SnRbCl₂I [P2₁/m, No. 11], (110)-oriented surface, 9.2 Å film | r²SCAN | E_vac − E_VBM: 6.4 eV
KHgSe, (001) film, about 7 Å thick (on the ordered crystal's own axes) | optB88-vdW | E_vac − E_VBM: 3.4 eV
silver tetrachloroaurate, neutral Cl vacancy defect (1-fold site) in a sheet, 36-atom cell | r2SCAN+D3(BJ)-ATM | E_vac − E_VBM: 7.0 eV
Cu3Nb2O8 [P-1], (010) surface, 4.8 Å film | HSE (remark: not the ground state) | E_vac − E_VBM: 9.4 eV
CrLiBr₄, ultrathin sheet | LDA | E_vac − E_VBM: 6.1 eV
Y₂GeCl₂ [P3̄m1, No. 164], ultrathin sheet, 2 layers | r2SCAN+rVV10 | E_vac − E_VBM: 4.4 eV
Zn₃CdMgTe₅ [Imm2, No. 44], (100)-oriented surface, 8.8 Å film | TM | E_vac − E_VBM: 5.3 eV
Pb₃SeTe₂ [Immm, No. 71], (001)-oriented surface, 20.1 Å film | LDA | E_vac − E_VBM: 4.8 eV
rubidium calcium trichloride [P4/mbm, No. 127], (101)-oriented surface, 8.7 Å film | LDA | E_vac − E_VBM: 7.2 eV
HgCd₂MgTe₄, thin (112̄0)-oriented layer, about 9 Å thick, with Se for the outermost Te | BEEF-vdW | E_vac − E_VBM: 5.7 eV
TiMgN₂ [R3̄m, No. 166], (112̄0)-oriented surface, 4.5 Å film | HISS | E_vac − E_VBM: 4.6 eV
ordered GaP₀.₄Sb₀.₆ [Imm2, No. 44], (010)-oriented surface, 10.3 Å film | HSE | E_vac − E_VBM: 5.1 eV
ZrO2, (110) film, about 7 Å thick, with Sn for the outermost Zr | WC | E_vac − E_VBM: 6.9 eV
CaLiAs, thin (001)-oriented layer, about 8 Å thick | HISS | E_vac − E_VBM: 3.0 eV
CaSr₂I₆, ultrathin sheet | LDA | E_vac − E_VBM: 6.9 eV
MgS₂ [R3̄m, No. 166], (112̄0)-oriented surface, 3.9 Å film | r2SCAN+D4 | E_vac − E_VBM: 5.9 eV